DFT results

HfCoSi3 (Cmmm), (100) surface, 5.7 Å film by r2SCAN+rVV10 → work function φ 4.82 eV
AlPdSr2 (#160), (11-20) face, 13.1 Å film by DFT (r2SCAN) → work function φ 2.84 eV
In2Cu2AgNi (#156), (11-20) face, 4.4 Å film by DFT (r2SCAN) → work function φ 4.22 eV
SnPb3S4 (#12), (010) face, 10.4 Å film by DFT (r2SCAN) → work function φ 4.13 eV